r2SCAN run on Rh2Y5Te (I4/mcm) finished: unscreened plasma energy of free electrons = 2.00 eV, least unscreened plasma energy over polarisations = 1.86 eV, lowest plasmon = 12.44 eV, sunlight absorbed by an opaque piece = 47 %, daylight through a 10 nm film = 32 %, width of hyperbolic range = 0.00 eV
r2SCAN run on Mg6Ag2Zn (Immm) finished: unscreened plasma energy of free electrons = 5.21 eV, least unscreened plasma energy over polarisations = 4.79 eV, lowest plasmon = 9.93 eV, plasmonic quality −ε1/ε2 at 633 nm = 1.6, sunlight absorbed by an opaque piece = 16 %, daylight through a 10 nm film = 21 %
r2SCAN run on trinickel tetrasulfide (Fd-3m) finished: unscreened plasma energy of free electrons = 2.90 eV, lowest plasmon = 22.13 eV, plasmonic quality −ε1/ε2 at 633 nm = 0.30, sunlight absorbed by an opaque piece = 43 %, daylight through a 10 nm film = 32 %, mean interband ε2 from 800 to 2500 nm = 31
r2SCAN run on Co2MnNb (Fm-3m) finished: unscreened plasma energy of free electrons = 3.91 eV, lowest plasmon = 9.85 eV, sunlight absorbed by an opaque piece = 47 %, daylight through a 10 nm film = 16 %, mean interband ε2 from 800 to 2500 nm = 20
r2SCAN run on IrCoScSi2 (I-4m2) finished: unscreened plasma energy of free electrons = 4.28 eV, least unscreened plasma energy over polarisations = 3.70 eV, lowest plasmon = 18.80 eV, plasmonic quality −ε1/ε2 at 633 nm = 0.21, sunlight absorbed by an opaque piece = 45 %, daylight through a 10 nm film = 35 %
r2SCAN run on CoTmSi2 (Cmcm) finished: unscreened plasma energy of free electrons = 4.87 eV, least unscreened plasma energy over polarisations = 2.84 eV, lowest plasmon = 17.76 eV, sunlight absorbed by an opaque piece = 46 %, daylight through a 10 nm film = 38 %, width of hyperbolic range = 0.00 eV
r2SCAN run on Cu3PdLa2P4 (P-4m2) finished: unscreened plasma energy of free electrons = 3.94 eV, least unscreened plasma energy over polarisations = 2.05 eV, lowest plasmon = 15.63 eV, sunlight absorbed by an opaque piece = 49 %, daylight through a 10 nm film = 24 %, width of hyperbolic range = 0.00 eV
r2SCAN run on Pd5BaP3 (Cmcm) finished: unscreened plasma energy of free electrons = 2.59 eV, least unscreened plasma energy over polarisations = 1.79 eV, lowest plasmon = 16.46 eV, plasmonic quality −ε1/ε2 at 633 nm = 0.00, sunlight absorbed by an opaque piece = 46 %, daylight through a 10 nm film = 30 %
r2SCAN+U run on cubic quadruple perovskite Mn7CaO12 finished: unscreened plasma energy of free electrons = 2.84 eV, lowest plasmon = 9.94 eV, sunlight absorbed by an opaque piece = 71 %, daylight through a 10 nm film = 76 %, mean interband ε2 from 800 to 2500 nm = 6.5
r2SCAN+rVV10 run on BiCu2BaSb (P4/nmm) finished: unscreened plasma energy of free electrons = 4.49 eV, least unscreened plasma energy over polarisations = 2.24 eV, lowest plasmon = 11.95 eV, sunlight absorbed by an opaque piece = 49 %, daylight through a 10 nm film = 30 %, width of hyperbolic range = 0.31 eV
r2SCAN run on Au2Pd (I4/mmm) finished: unscreened plasma energy of free electrons = 7.00 eV, lowest plasmon = 23.56 eV, plasmonic quality −ε1/ε2 at 633 nm = 0.52, sunlight absorbed by an opaque piece = 33 %, daylight through a 10 nm film = 29 %, width of hyperbolic range = 0.00 eV
r2SCAN run on CuRuTi2 (P4/mmm) finished: unscreened plasma energy of free electrons = 4.27 eV, least unscreened plasma energy over polarisations = 4.09 eV, lowest plasmon = 14.19 eV, sunlight absorbed by an opaque piece = 45 %, daylight through a 10 nm film = 24 %, width of hyperbolic range = 0.00 eV